- ZnEt2 adsorbed on fluorinated α-Al2O3(0001), with 5.1 terminal F and 5.1 bridging F per nm², coverage 0.73 per nm², intact: HSE06-D3//r²SCAN+rVV10 (remark: not checked against measurements; at best metastable, as a reacted form is lower in r2SCAN+rVV10; a bond of the surface opens) E_ads (negative for stable adsorption) -0.78 eV